Calculated properties

baddeleyite-type HfO₂, Si_Hf–Liᵢ by PBE0 => complex binding energy (positive = bound) for Si_Hf⁰ + Liᵢ⁺¹ -> (Si_Hf–Liᵢ)⁺¹ 1.09 eV
theta-Al₂O₃, F_O–Hf_Al by r²SCAN => complex binding energy (positive = bound) for F_O⁺¹ + Hf_Al⁺¹ -> (F_O–Hf_Al)⁺² -0.93 eV, complex binding energy (positive = bound) for F_O⁺¹ + Hf_Al⁻¹ -> (F_O–Hf_Al)⁰ 0.93 eV, complex binding energy (positive = bound) for F_O⁰ + Hf_Al⁻¹ -> (F_O–Hf_Al)⁻¹ 1.90 eV, complex binding energy (positive = bound) for F_O⁻¹ + Hf_Al⁻¹ -> (F_O–Hf_Al)⁻² 1.72 eV
monoclinic ZrO₂ [No. 14], Ge_Zr–Y_Zr by r²SCAN => complex binding energy (positive = bound) for Ge_Zr⁺¹ + Y_Zr⁻¹ -> (Ge_Zr–Y_Zr)⁰ 0.59 eV, complex binding energy (positive = bound) for Ge_Zr⁰ + Y_Zr⁻¹ -> (Ge_Zr–Y_Zr)⁻¹ 0.30 eV, complex binding energy (positive = bound) for Ge_Zr⁻² + Y_Zr⁻¹ -> (Ge_Zr–Y_Zr)⁻³ -0.21 eV
4H-SiC, B_C–Cᵢ by r²SCAN (remark: B_C–C_i(+2) has rearranged away from the named sites) => complex binding energy (positive = bound) for B_C⁰ + Cᵢ⁺² -> (B_C–Cᵢ)⁺² 4.05 eV